Within r2SCAN, a pair made of a silicon atom occupying an yttrium lattice site and a nitrogen atom occupying an oxygen lattice site in cubic Y2O3 (charge state +2, at the Y site coordinated by 6 O at 2.25–2.33 Å) (remark: such values missed their lab check) is found to have an initial-state O 1s binding-energy shift from the perfect crystal (one atom 3.5 Å from the defect's centre) of 0.56 eV, an initial-state O 1s binding-energy shift from the perfect crystal (one atom 3.6 Å from the defect's centre) of 0.69 eV, an initial-state O 1s binding-energy shift from the perfect crystal (one atom 4.6 Å from the defect's centre) of 0.35 eV and an initial-state O 1s binding-energy shift from the perfect crystal (one atom 4.7 Å from the defect's centre) of 0.43 eV.